First-principles data

Within r2SCAN, hexagonal ZnGa6Al2 (#187) is found to have a main component V_zz of the EFG tensor at Al of 0.78 ×10²¹ V/m², an asymmetry parameter of the electric field gradient at Al of 0.00, a magnitude of the Al quadrupole coupling constant of 2.77 MHz and a highest ν_NQR(Al) of 0.831 MHz. Within r2SCAN, orthorhombic BaPd2Zn (#59) is found to have a main component V_zz of the EFG tensor at Ba of -11.2 ×10²¹ V/m², an asymmetry parameter of the electric field gradient at Ba of 0.60, a magnitude of the Ba quadrupole coupling constant of 63.8 MHz, a highest ν_NQR(Ba) of 33.8 MHz, a main component V_zz of the EFG tensor at Pd of 9.17 ×10²¹ V/m² and an asymmetry parameter of the electric field gradient at Pd of 0.10. rhombohedral Mg2Mn3O8 (#166) was studied in r2SCAN+U, where its main component V_zz of the EFG tensor at Mg equals -0.83 ×10²¹ V/m², its asymmetry parameter of the electric field gradient at Mg equals 0.00, its magnitude of the Mg quadrupole coupling constant equals 4.02 MHz, its highest ν_NQR(Mg) equals 1.20 MHz, its main component V_zz of the EFG tensor at Mn equals 2.57 ×10²¹ V/m² and its asymmetry parameter of the electric field gradient at Mn equals 0.59. tetragonal Cd2OSe (#122) was studied in r2SCAN, where its main component V_zz of the EFG tensor at Se equals -6.78 ×10²¹ V/m² and its asymmetry parameter of the electric field gradient at Se equals 0.00.